DFT results

crystal	space group	case	functional	remark	result
Ti2RhPd5	Pbam	-	r2SCAN	-	permittivity at 633 nm (ε1) 4.1; permittivity at 633 nm (ε2) 51
Mg4RhPtSn2	P-6m2	-	r2SCAN	-	colour CIELAB (L*) 76; colour CIELAB (a*) 1; colour CIELAB (b*) 3; colour CIELAB (C*) 4
Sc4Pt3Sn	R-3m	-	r2SCAN	-	states at the Fermi level per eV per atom of its element (Sc 3d) 0.71; states at the Fermi level per eV per atom of its element (Pt 5d) 0.19; states at the Fermi level per eV per atom of its element (Sn 5s) 0.033; states at the Fermi level per eV per atom of its element (Sn 5p) 0.19
FrK2H3	P-3m1	-	r2SCAN+rVV10	-	formation energy -0.26 eV per atom
Y4AgTe2Se	P2/m	-	r2SCAN+rVV10	-	absorption of a small sphere in water (400 to 700 nm) 22 μm²/μm³; absorption of a small sphere in water (700 to 1350 nm) 11 μm²/μm³
Ta3Al	Cmcm	-	r2SCAN	-	interband ε2 (0.5 eV) 77; interband ε2 (0.75 eV) 50; interband ε2 (1 eV) 44; interband ε2 (1.25 eV) 40; interband ε2 (1.5 eV) 34; interband ε2 (2 eV) 25
SrCa2Ag2	I4/mmm	-	r2SCAN	-	mean Bader basin volume (Sr) 25.5 Å³; mean Bader basin volume (Ca) 18.3 Å³; mean Bader basin volume (Ag) 48.5 Å³
ThCuAsO	P4/nmm	-	r2SCAN	-	elastic constant (C11) 262 GPa; elastic constant (C12) 78.0 GPa; elastic constant (C13) 95.0 GPa; elastic constant (C33) 165 GPa; elastic constant (C44) 70.7 GPa; elastic constant (C66) 72.6 GPa
ErRhGa	Pnma	-	r2SCAN	-	wavelength (dip in reflectance) 450 nm; reflectance (dip in reflectance) 50 %
Ba2IrZn3Sn4	P-4m2	193Ir nuclear gamma resonance (NGR) spectrum	r2SCAN	-	isomer shift against Ir metal (Ir) -0.58 mm/s
Li3CrO4Cl	P4/nmm	-	r2SCAN	-	mean Bader basin volume (Li) 3.3 Å³; mean Bader basin volume (Cr) 7.0 Å³; mean Bader basin volume (Cl) 27.8 Å³; mean Bader basin volume (O) 15.8 Å³
La3GdZr4O14	R-3m	-	r2SCAN	-	electrons per atom (filled shells, La 5d) 1.1; band centre from the valence band top (filled shells, La 5d) -2.36 eV; electrons per atom (filled shells, La 4f) 0.2; band centre from the valence band top (filled shells, La 4f) -1.30 eV; electrons per atom (filled shells, Gd 5d) 1.1; band centre from the valence band top (filled shells, Gd 5d) -2.30 eV
Zn3TeO6	C2/c	-	r2SCAN	-	field gradient Vzz (Te) -6.04 ×10²¹ V/m²; field gradient's asymmetry (Te) 0.16
Cs3Ca4F12	Im-3m	-	r2SCAN	-	quadrupole coupling size (Ca) 1.07 MHz; highest NQR line (Ca) 0.229 MHz; field gradient Vzz (F) 1.38 ×10²¹ V/m²; field gradient's asymmetry (F) 0.44
Ge3MoF9	Cc	-	r2SCAN+U	-	elastic constant (C44) 6.6 GPa; elastic constant (C55) 10.0 GPa; elastic constant (C66) 4.3 GPa; elastic constant (C15) -9.1 GPa; elastic constant (C25) -0.1 GPa; elastic constant (C35) 2.2 GPa
C28H18N6O10Zn2	P-1	-	r2SCAN+rVV10	-	electron density of states mass 5.3 m_e; effective density of conduction states at 300 K 3e+20 per cm³; distance to the next conduction band 1.05 eV; hole mass 8.0 m_e; hole density of states mass 7.0 m_e; effective density of valence states at 300 K 4.6e+20 per cm³
Sr3Al2TaO9	P-3m1	-	r2SCAN	-	states at the Fermi level per eV per atom of its element (Sr 4d) 0.027; states at the Fermi level per eV per atom of its element (Al 3p) 0.004; states at the Fermi level per eV per atom of its element (Ta 5d) 0.005; states at the Fermi level per eV per atom of its element (O 2p) 0.35
CaCo3Si4O12	P1	-	r2SCAN+U shifted to the HSE06 gap	-	refractive index at 589 nm (at 45° from a) 1.74; refractive index at 589 nm (at 45° from b) 1.75; refractive index at 589 nm (another way at 45° from a) 1.78
CaMgBi2	I4/mmm	-	r2SCAN+rVV10	-	resistivity times mean free path along worst axis 291 ×10⁻¹⁶ Ω m²
NaTiF5	C2/c	-	HSE06	-	calculated band gap 6.31 eV
RbPb2YCl8	P2/m	-	r2SCAN+rVV10	-	mean Bader charge (Rb) 0.86 e; mean Bader charge (Pb) 1.37 e; mean Bader charge (Y) 2.19 e; mean Bader charge (Cl) -0.72 e
Li4Sn3O8	R-3m	-	r2SCAN shifted to the HSE06 gap	-	refractive index at 589 nm (across c) 1.84; refractive index at 589 nm (along c) 1.77
Y3Co4B4N3	I4/mmm	-	r2SCAN	metallic, and in good metals electrons carry most of the heat	bulk over shear modulus 1.87; longitudinal sound speed 7.56 km/s; transverse sound speed 4.22 km/s; mean sound speed 4.70 km/s; Debye temperature 633 K; minimum lattice thermal conductivity 1.8 W/(m K)
CsAgScTe3	P21/m	-	r2SCAN+rVV10	-	nearest neighbours (Ag–Te) 2.77 Å; nearest neighbours (Sc–Te) 2.91 Å; nearest neighbours (Cs–Te) 3.77 Å